{"compound": "AlN(10-10), with one NH2 on each top Al and one H on each top N", "system": "reaction N-AlMeCl* + NH2 → N-AlCl(NH2)* + Me (ligand's substitution by a radical; following N-H* + AlMe2Cl → N-AlMeCl* + CH4; the grafted Al is bonded to one N and one NH2 of the surface), 0.93 nm² cell", "method": "transition-state theory on HSE06-D3(BJ)//r2SCAN+rVV10", "remark": "not checked against measurements", "base-10 logarithm of the forward reaction rate constant (s⁻¹) from the adsorbed complex at 300 °C": 1.1, "base-10 logarithm of the forward reaction rate constant (s⁻¹) from the adsorbed complex at 400 °C": 2.4}
{"compound": "one Ti atom on free-standing monolayer 1T-PtS2 with two S vacancies, one in each face and as close as they can be", "method": "RPBE on r2SCAN+rVV10 geometries", "remark": "not checked against measurements; may not be converged; the empty opening is metastable; a lower state that displaces an atom of the sheet isn't counted", "penetration barrier through the sheet from the most stable site [eV]": 0.51}